Computed values

Formula & Space group & Theory & Remark & Highest zone-center phonon frequency [cm-1] \\
\hline
monoclinic Sr$_{2}$Mg$_{3}$F$_{10}$ & C2/m & r²SCAN & has imaginary modes; without LO-TO splitting & 567 \\